First-principles data

1. ZrMoSi (Pnma), (001) surface, 4.1 Å thick layer: HSE03 (remark: doubtful: it includes the strain energy of another functional's geometry) surface energy 2.68 J/m^2
2. gamma-Nb4N3 (I4/mmm), Fe substituting for Nb (5-fold site), 1 in 20: PBEsol energy of substitution 2.41 eV
3. Cr<sub>2</sub>Co<sub>2</sub>NiPt<sub>3</sub> (Fmmm): r2SCAN (remark: doubtful: the cell isn't fully relaxed) mixing enthalpy with respect to P4/mmm CrCoPt<sub>2</sub> and P4/mmm CrCoNi<sub>2</sub> 17.64 meV/atom, VRH Poisson's ratio 0.295, isotropic aggregate V<sub>P</sub> 3.523 km/s, polycrystalline transverse sound velocity 1.900 km/s, θ<sub>D</sub> from the mean sound velocity 266.1 K
4. silicon dioxide (Ibam): mBJ E<sub>onset</sub> (α = 10 μm⁻¹) 10.20 eV, power reflection coefficient at 589 nm 3.131 %, index of refraction at 589 nm 1.430, extinction coefficient at 589 nm 0.000, index of refraction at 193 nm 1.497, extinction coefficient at 193 nm 0.000; vs expt.: SiO2 (quartz, P3121): refractive index = 1.54 (at 633 nm)
5. PbCdSe<sub>2</sub> (P6<sub>3</sub>mc): PET-OMat-S (machine-learned potential) E<sub>form</sub> -0.51 eV atom⁻¹
6. Zr<sub>3</sub>TiTe<sub>8</sub> (C2/m), neutral F interstitial, 24-atom cell, μ<sub>i</sub> = μ<sub>i</sub>(pure element): r²SCAN+D3(BJ) defect formation energy -2.08 eV
7. Pb<sub>2</sub>SiGeO<sub>6</sub> (Fm-3m): r2SCAN density 9.419 g cm⁻³, average nearest-neighbor distance 2.014 Å, lattice constant a 7.553 Å, mean interatomic distance between silicon and its 6 nearest neighbouring atoms 1.836 Å, mean interatomic distance between germanium and its 6 nearest neighbouring atoms 1.940 Å
8. ScNi<sub>2</sub>Zn<sub>10</sub> (P-1), neutral Zn-site vacancy (site 5 of 6), 26-atom supercell: optB88-vdW DOS near E<sub>F</sub> (about ±0.4 eV) 0.442 states/eV per atom
9. AuCuNi<sub>3</sub>Sn<sub>2</sub> (Cm), (010) surface, 9.8 Å thick layer: r2SCAN average nearest-neighbor distance 2.457 Å, film thickness measured between the outermost atomic centers 8.148 Å, minimum interatomic distance 2.328 Å
10. CaIr<sub>2</sub>Ge<sub>2</sub> (I4/mmm): rev-vdW-DF2 DOS near E<sub>F</sub> (about ±0.4 eV) 0.298 states/eV per atom
11. CrZn7Ir (Imm2): PBEsol+DMFT largest long-lived d-shell local moment in the paramagnetic state 3.277 μ_B, maximum equal-time d-shell moment 3.530 μ_B
12. LaPtPdIn (P-6m2), (11-20) surface, 9.2 Å film: PBEsol DOS near E<sub>F</sub> (about ±0.2 eV) 0.550 states/eV per atom
13. Ta<sub>2</sub>Pd<sub>3</sub> (I4/mmm), (110) surface, 4.0 Å thick layer: r2SCAN average nearest-neighbor distance 2.638 Å, film thickness measured between the outermost atomic centers 1.903 Å, minimum interatomic distance 2.634 Å
14. W<sub>3</sub>Se<sub>5</sub>Te (Cm): GFN1-xTB (tight binding) (remark: doubtful: it relaxed to a cell whose proportions differ from the given one's by over 8%) hole conductivity effective mass (directional harmonic mean) 0.508 m_0, ω<sub>max</sub>(Γ) of the simulation cell 306.2 1/cm
15. Ba<sub>2</sub>GaAsO (P-1), neutral As-site vacancy, 30-atom supercell: r2SCAN computed E<sub>LUMO</sub> − E<sub>HOMO</sub> 0.000 eV
16. Ta<sub>2</sub>WB<sub>2</sub>, film, in (100) orientation,, about 12 Å thick, orientation given in the ordered crystal's axes, with niobium in place of the outermost tantalum: HSE12s vacuum work function 4.04 eV
17. CsTiSeS<sub>2</sub> (P-1), (100) surface, 21.5 Å thick layer: r2SCAN E<sub>vac</sub> − E<sub>VBM</sub> 5.23 eV
18. PdPt<sub>3</sub>Si<sub>4</sub> (Pm): HISS DOS near E<sub>F</sub> (about ±0.4 eV) 0.185 states/eV per atom, mixing enthalpy with respect to Pnma PtSi and Pnma PdSi -7.018 meV/atom
19. monoclinic Y4SnSbS2 (P2/m): r2SCAN volume per atom 25.6 A^3/atom
20. Si<sub>20</sub>C<sub>19</sub>Br (P3m1): mBEEF (remark: doubtful) max. atomic spin moment m<sub>s</sub> 0.023 μ_B
21. Ba<sub>3</sub>SnN (P6<sub>3</sub>/mmc), (11-20) surface, 11.3 Å thick layer: rev-vdW-DF2 vacuum work function 2.41 eV
22. YInV<sub>2</sub>O<sub>8</sub> (I-4m2), (100) surface, 7.0 Å thick layer: HSE06 E<sub>vac</sub> − E<sub>VBM</sub> 8.41 eV
23. VNi (P4/mmm): PBEsol DOS near E<sub>F</sub> (about ±0.2 eV) 0.893 states/eV per atom, mean magnitude of the group velocity on the Fermi surface 3.731 10⁵ m/s, Hill shear modulus 92.95 GPa, modulus of elasticity (Hill average) 245.6 GPa, C<sub>11</sub> 409.8 GPa, C<sub>12</sub> 104.8 GPa
24. LaYAsSb (R3m), (11-20) surface, 10.8 Å thick layer: r2SCAN vacuum work function 3.72 eV
25. NaInAs (P-1): PBEsol B<sub>0</sub> 30 GPa
26. Pd<sub>5</sub>BiSe<sub>2</sub> (I4/mmm), two-dimensional (2D) nanosheet, 1-layer slab: r²SCAN+D3(BJ) vacuum work function 4.81 eV
27. BiFeO3 (R-3), Sn substituting for Bi, 1 in 8: vdW-DF-cx (remark: doubtful: it includes the strain energy of another functional's geometry) energy of substitution -0.56 eV
28. W<sub>3</sub>OsS<sub>4</sub> (P-1): r2SCAN B<sub>0</sub> 154 GPa
29. H<sub>6</sub>AlO<sub>4</sub>Br (C2/c), Te at the Br position, on 1 of 4 sublattice sites: BEEF-vdW (remark: doubtful: it includes the strain energy of another functional's geometry) energy of substitution 3.03 eV
30. Mg2AgF5 (Cmcm), O substituting for F (site 3 of 3), 1 in 30: r²SCAN+rVV10 (remark: doubtful: it includes the strain energy of another functional's geometry) energy of substitution 3.08 eV
31. SrMnRhGe<sub>2</sub> (I-4m2), (100) surface, 8.2 Å thick layer: SevenNet-l3i5 (machine-learned potential) surface energy 0.84 J/m^2
32. Sr<sub>3</sub>In<sub>2</sub>As<sub>4</sub> (C2/m), (110) surface, 12.1 Å thick layer: r2SCAN E<sub>vac</sub> − E<sub>VBM</sub> 3.73 eV